Calculated properties

Within HSE06, PtCo3Pd [#44] is found to have a magnetization M of 1.39 μ_B/atom.

Within LDA, SrCuF4 [#140] is found to have a magnetization M of 0.17 μ_B/atom.

gadolinium dicarbide [#15] was studied in rMS-RPBEl, where its magnetization M equals 2.32 μ_B/atom.

CrCo7 [#123] ((001) biaxial strain, ε = +3%) was studied in vdW-DF-cx (remark: doubtful), where its magnetization M equals 0.94 μ_B/atom.

Na2CaMnP2O8 [#164] was studied in PBEsol+SOC, where its magnetization M equals 0.36 μ_B/atom.

Within r2SCAN, PdCo2Pt5Ni2 [#10] (under uniaxial strain of -1% in the [100] direction) is found to have a magnetization M of 0.79 μ_B/atom.

Mn2Ge [#194] (ferromagnetic configuration) was studied in BEEF-vdW, where its magnetization M equals 1.64 μ_B/atom.

Ni3Se [#63] (fixed Pd3Se cell) was studied in PBEsol, where its magnetization M equals 0.03 μ_B/atom.

Within r2SCAN, RuAgF6 [R-3] (+1.2% uniaxial strain along [0001]) is found to have a magnetization M of 0.38 μ_B/atom.

Within LDA, MnCuCo4Sn2 [#123] ((001) biaxial strain, ε = -0.75%) is found to have a magnetization M of 0.60 μ_B/atom.

Ni2Co7 [#71] ((100) biaxial strain, ε = -1%) was studied in PBEsol, where its magnetization M equals 1.39 μ_B/atom.

Within TASK, SmCuO3 [#221] is found to have a magnetization M of 0.95 μ_B/atom.

RbCrS2 [#15] (fixed RbCrSe2 cell) was studied in PBEsol, where its magnetization M equals 0.00 μ_B/atom.

Within PBEsol, Mo2IrCo5 [Amm2] (+2.25% shear strain between [010] and [100]) is found to have a magnetization M of 0.19 μ_B/atom.

Within PBEsol, Re4Fe2PtPd3 [#99] is found to have a magnetization M of 0.35 μ_B/atom.

Within r2SCAN, Cd4CuO5 [#87] is found to have a magnetization M of 0.10 μ_B/atom.

MgRhCo2C [#123] was studied in MN15-L, where its magnetization M equals 0.49 μ_B/atom.

Within r2SCAN, CrMn2Pt [#225] (remark: doubtful) is found to have a magnetization M of 3.05 μ_B/atom.

Within LDA+U+SOC, TiAlO3 [#160] is found to have a magnetization M of 0.20 μ_B/atom.

Within r2SCAN, Fe3CoSi4 [#146] (+3.6% biaxial (0001) strain at constant perpendicular cell length) is found to have a magnetization M of 0.46 μ_B/atom.

Fe4PtNi [#191] ((0001) biaxial strain, ε = +2%) was studied in r2SCAN+rVV10, where its magnetization M equals 2.06 μ_B/atom.

Ti3Mg5 [#47] was studied in AM05, where its magnetization M equals 0.13 μ_B/atom.

Within LDA (VWN), Mn7Ru [#139] (fixed V7Ru cell) is found to have a magnetization M of 1.26 μ_B/atom.

neptunium dihydride [#225] ((001) biaxial strain, ε = +1.6%) was studied in r2SCAN+SOC (remark: not the ground state), where its magnetization M equals 1.15 μ_B/atom.